Within r2SCAN, for the best-conducting or the mean polarisation, Ni$_{4}$GeSi$_{3}$ in P2$_{1}$/m (remark: above a zero of ε1 at 1.25 eV that is too damped to count) is found to have a lowest plasmon excitation energy (polarization-averaged or polarized along the best-conducting direction) of 20.50 eV.
ThMnAl in Imma was studied in r2SCAN, for the best-conducting or the mean polarisation, where its lowest plasmon excitation energy (polarization-averaged or polarized along the best-conducting direction) equals 14.34 eV.
Within r2SCAN+rVV10, for the best-conducting or the mean polarisation, NaCd$_{3}$ in Fm$\bar{3}$m is found to have a lowest plasmon excitation energy (polarization-averaged or polarized along the best-conducting direction) of 8.26 eV.
Within r2SCAN, for the best-conducting or the mean polarisation, Sr$_{2}$PtSi$_{3}$ in P6/mmm (remark: above a zero of ε1 at 0.52 eV that is too damped to count) is found to have a lowest plasmon excitation energy (polarization-averaged or polarized along the best-conducting direction) of 13.52 eV.
Within r2SCAN, for the best-conducting or the mean polarisation, LiY$_{4}$Al$_{3}$ in Im$\bar{3}$m (remark: above a zero of ε1 at 0.74 eV that is too damped to count) is found to have a lowest plasmon excitation energy (polarization-averaged or polarized along the best-conducting direction) of 12.99 eV.
Within r2SCAN, for the best-conducting or the mean polarisation, LaGa$_{2}$ in P6/mmm (remark: above a zero of ε1 at 0.72 eV that is too damped to count) is found to have a lowest plasmon excitation energy (polarization-averaged or polarized along the best-conducting direction) of 12.99 eV.
HfZr$_{4}$C$_{4}$ in I4/m was studied in r2SCAN, for the best-conducting or the mean polarisation (remark: above a zero of ε1 at 0.91 eV that is too damped to count), where its lowest plasmon excitation energy (polarization-averaged or polarized along the best-conducting direction) equals 19.61 eV.
Within r2SCAN, for the best-conducting or the mean polarisation, Sr$_{6}$RhPt in P$\bar{3}$1c (wavelength: 633, thickness: 10) (remark: above a zero of ε1 at 4.71 eV that is too damped to count) is found to have a lowest plasmon excitation energy (polarization-averaged or polarized along the best-conducting direction) of 5.44 eV.
La$_{2}$BiTe in I4$_{1}$/amd was studied in r2SCAN+rVV10, for the best-conducting or the mean polarisation, where its lowest plasmon excitation energy (polarization-averaged or polarized along the best-conducting direction) equals 1.16 eV.
Within r2SCAN, for the best-conducting or the mean polarisation, Sc$_{3}$IrO in Cmcm (remark: above a zero of ε1 at 1.11 eV that is too damped to count) is found to have a lowest plasmon excitation energy (polarization-averaged or polarized along the best-conducting direction) of 8.66 eV.
InZr3N2 in P63/mmc was studied in r2SCAN, for the best-conducting or the mean polarisation (remark: above a zero of ε1 at 0.49 eV that is too damped to count), where its lowest plasmon excitation energy (polarization-averaged or polarized along the best-conducting direction) equals 14.46 eV.
Within r2SCAN, for the best-conducting or the mean polarisation, PaN in Fm-3m (remark: above a zero of ε1 at 1.38 eV that is too damped to count) is found to have a lowest plasmon excitation energy (polarization-averaged or polarized along the best-conducting direction) of 13.90 eV.
Within r2SCAN, for the best-conducting or the mean polarisation, zirconium carbosulfide MAX phase (remark: above a zero of ε1 at 2.79 eV that is too damped to count) is found to have a lowest plasmon excitation energy (polarization-averaged or polarized along the best-conducting direction) of 20.79 eV.
Sc$_{3}$RhSi$_{3}$ in Pnma was studied in r2SCAN, for the best-conducting or the mean polarisation (remark: above a zero of ε1 at 0.21 eV that is too damped to count), where its lowest plasmon excitation energy (polarization-averaged or polarized along the best-conducting direction) equals 17.29 eV.
Within r2SCAN, for the best-conducting or the mean polarisation, PrNdSb in I4/mmm (remark: above a zero of ε1 at 1.31 eV that is too damped to count) is found to have a lowest plasmon excitation energy (polarization-averaged or polarized along the best-conducting direction) of 13.75 eV.
Within PBEsol, for the best-conducting or the mean polarisation, Ti$_{4}$MoTe$_{4}$ in I4/m (wavelength: 633, thickness: 10) (remark: above a zero of ε1 at 0.19 eV that is too damped to count) is found to have a lowest plasmon excitation energy (polarization-averaged or polarized along the best-conducting direction) of 18.64 eV.
Na2ZnGe3 in Cm was studied in r2SCAN, for the best-conducting or the mean polarisation (remark: above a zero of ε1 at 1.01 eV that is too damped to count), where its lowest plasmon excitation energy (polarization-averaged or polarized along the best-conducting direction) equals 13.62 eV.
TaNb$_{3}$C$_{4}$ in Cmmm was studied in r2SCAN, for the best-conducting or the mean polarisation (remark: above a zero of ε1 at 2.41 eV that is too damped to count), where its lowest plasmon excitation energy (polarization-averaged or polarized along the best-conducting direction) equals 18.04 eV.
Ti$_{6}$N in P$\bar{3}$1m was studied in r2SCAN, for the best-conducting or the mean polarisation (remark: above a zero of ε1 at 0.21 eV that is too damped to count), where its lowest plasmon excitation energy (polarization-averaged or polarized along the best-conducting direction) equals 16.61 eV.
Within r2SCAN, for the best-conducting or the mean polarisation, HfMoN in P4/nmm (remark: above a zero of ε1 at 1.07 eV that is too damped to count) is found to have a lowest plasmon excitation energy (polarization-averaged or polarized along the best-conducting direction) of 23.14 eV.
NbTeSe in P63mc was studied in r2SCAN, for the best-conducting or the mean polarisation (remark: above a zero of ε1 at 0.74 eV that is too damped to count), where its lowest plasmon excitation energy (polarization-averaged or polarized along the best-conducting direction) equals 19.84 eV.
Ti$_{2}$NbO$_{6}$ in P4$_{2}$/mnm was studied in r2SCAN, for the best-conducting or the mean polarisation, where its lowest plasmon excitation energy (polarization-averaged or polarized along the best-conducting direction) equals 1.33 eV.
Sc$_{4}$CoZn$_{3}$ in P4/mmm was studied in r2SCAN, for the best-conducting or the mean polarisation (remark: above a zero of ε1 at 1.25 eV that is too damped to count), where its lowest plasmon excitation energy (polarization-averaged or polarized along the best-conducting direction) equals 13.46 eV.
Within r2SCAN, for the best-conducting or the mean polarisation, Y$_{2}$Rh$_{3}$Ge in R$\bar{3}$m (wavelength: 1240, thickness: 10) (remark: above a zero of ε1 at 3.49 eV that is too damped to count) is found to have a lowest plasmon excitation energy (polarization-averaged or polarized along the best-conducting direction) of 12.27 eV.
Within r2SCAN, for the best-conducting or the mean polarisation, Ca$_{3}$Zn$_{4}$Ge$_{4}$ in Immm (wavelength: 920, thickness: 10) (remark: above a zero of ε1 at 0.67 eV that is too damped to count) is found to have a lowest plasmon excitation energy (polarization-averaged or polarized along the best-conducting direction) of 14.56 eV.
Within r2SCAN, for the best-conducting or the mean polarisation, Y2AuSn in Amm2 (remark: above a zero of ε1 at 1.31 eV that is too damped to count) is found to have a lowest plasmon excitation energy (polarization-averaged or polarized along the best-conducting direction) of 12.91 eV.
Ti$_{4}$ZnBi$_{2}$ in I4/mcm was studied in r2SCAN+rVV10, for the best-conducting or the mean polarisation (remark: above a zero of ε1 at 0.60 eV that is too damped to count), where its lowest plasmon excitation energy (polarization-averaged or polarized along the best-conducting direction) equals 16.66 eV.
Within r2SCAN, for the best-conducting or the mean polarisation, VAl in Cmmm (remark: above a zero of ε1 at 0.99 eV that is too damped to count) is found to have a lowest plasmon excitation energy (polarization-averaged or polarized along the best-conducting direction) of 18.10 eV.
Fe2GeSi in P4/mmm was studied in r2SCAN+rVV10, for the best-conducting or the mean polarisation (remark: above a zero of ε1 at 0.90 eV that is too damped to count), where its lowest plasmon excitation energy (polarization-averaged or polarized along the best-conducting direction) equals 23.24 eV.
Within r2SCAN, for the best-conducting or the mean polarisation, ThSi2-type yttrium disilicide in I4$_{1}$/amd is found to have a lowest plasmon excitation energy (polarization-averaged or polarized along the best-conducting direction) of 15.80 eV.
Nd$_{4}$HgTe$_{3}$ in Cmmm was studied in r2SCAN, for the best-conducting or the mean polarisation (remark: above a zero of ε1 at 0.99 eV that is too damped to count), where its lowest plasmon excitation energy (polarization-averaged or polarized along the best-conducting direction) equals 13.77 eV.
Within r2SCAN, for the best-conducting or the mean polarisation, MgNbFe$_{4}$ in F$\bar{4}$3m (remark: above a zero of ε1 at 0.37 eV that is too damped to count) is found to have a lowest plasmon excitation energy (polarization-averaged or polarized along the best-conducting direction) of 16.72 eV.